Computed values

thermal ALD of Mo5Si3 on Si-terminated Mo5Si3(110) from MoF5, then Si2H6 (doses: 10 Pa for 2 s then 100 Pa for 10 s, with 5 s purges) was studied in a mean-field microkinetic model on optB88-vdW//rev-vdW-DF2 (worse than guessing on published processes) (remark: this model missed its lab check; growth from the precursor alone may be false; some by-products' volatility is assumed; saturation is unsure, as dense layers rebuild the surface; self-limited growth, off the film's composition; the amount may depend on the film's assumed reach), where its net Mo atom uptake per ALD cycle at 300 °C equals 0.34 atoms/nm², its net Si atom uptake per ALD cycle at 300 °C equals 0.68 atoms/nm², its net Mo atom uptake per ALD cycle at 400 °C equals 2.3 atoms/nm² and its net Si atom uptake per ALD cycle at 400 °C equals 4.6 atoms/nm².
thermal ALD of MoSi2 on Si-terminated hexagonal MoSi2(10-11) from Mo(N(CH3)2)4, then SiHCl3, then H2 (doses: 10 Pa for 2 s then 100 Pa for 10 s then 100 Pa for 10 s, with 5 s purges) was studied in a mean-field microkinetic model on optB88-vdW//rev-vdW-DF2 (worse than guessing on published processes) (remark: this model missed its lab check; growth from the precursor alone may be false; the model has no sink for the precursor's carbon, so any that stays limits growth; saturation is unsure, as dense layers rebuild the surface; unlimited, CVD-like growth from an endless supply of gas, off the film's composition, with solid MoC favoured), where its net Mo atom uptake per ALD cycle at 100 °C equals 10 atoms/nm² and its net Si atom uptake per ALD cycle at 100 °C equals 0.00 atoms/nm².
Within a mean-field microkinetic model on r2SCAN+rVV10//rev-vdW-DF2 (worse than guessing on published processes), thermal ALD of Mo2N on Mo/N-terminated β-Mo2N(001) from Mo((CH3)3CN)2(N(CH3)2)2, then (CH3)3CNH2 (doses: 10 Pa for 2 s then 100 Pa for 10 s, with 5 s purges) (remark: this model missed its lab check; the model lacks some of a nitride's states, so a lack of growth may be false; the model has no sink for the precursor's carbon, so any that stays limits growth; saturation is unsure, as dense layers rebuild the surface; no growth of Mo2N, with solid C favoured; that may be false, as this functional puts deposition too far uphill) is found to have a net Mo atom uptake per ALD cycle at 100 °C of 0.00 atoms/nm², a net N atom uptake per ALD cycle at 100 °C of 0.00 atoms/nm², a net Mo atom uptake per ALD cycle at 200 °C of 0.00 atoms/nm², a net N atom uptake per ALD cycle at 200 °C of 0.00 atoms/nm², a net Mo atom uptake per ALD cycle at 300 °C of 0.00 atoms/nm² and a net N atom uptake per ALD cycle at 300 °C of 0.0058 atoms/nm².
thermal ALD of Mo on Mo(111) from Mo(N(CH3)2)4, then O3 (doses: 10 Pa for 2 s then 100 Pa for 10 s, with 5 s purges) was studied in a mean-field microkinetic model on r2SCAN+rVV10//rev-vdW-DF2 (worse than guessing on published processes) (remark: this model missed its lab check; the growth of metal is probably false, as such processes give oxides; the model has no sink for the precursor's carbon, so any that stays limits growth; saturation is unsure, as dense layers rebuild the surface; self-limited growth), where its net Mo atom uptake per ALD cycle at 400 °C equals 2.1 atoms/nm².